r²SCAN run on Mn4Ir7Ge6 (Im-3m) finished: elastic shear modulus = 86 GPa, Young's modulus E = 225 GPa
r²SCAN run on Y3InTe2 (#71) finished: ρ = 5.93 g/cm³, decomposition energy (negative if stable) = 17 meV/atom, E_coh per atom = 4.48 eV atom⁻¹, total density of states (TDOS) at E_F = 0.22 per eV per atom